1. HgPb7 (space group No. 225): r²SCAN E_f 0.01 eV atom⁻¹
2. Mg3Nb6O11 (space group No. 164): Boltzmann equation in r2SCAN relative coherence contribution to the lattice thermal conductivity at room temperature (BTE, r2SCAN) 1.81 %, κL,max/κL,min at room temperature (r2SCAN, BTE) 1.22, lattice contribution to the thermal conductivity along the least conducting axis at room temperature, calculated by solving the BTE with the r²SCAN functional 15.84 W/m-K, average relative linewidth ⟨Γ/ω⟩ at room temperature from the r2SCAN phonon Boltzmann equation 0.74 %, isotropic average of the lattice thermal conductivity at room temperature at the r2SCAN level 18.1 W/m-K
3. CuBeGaSe3 (space group No. 122), (110) surface plane: r²SCAN ionization potential 5.34 eV
4. Th3InC2 (space group No. 194): r²SCAN cell volume per atom 23.6 Å^3/atom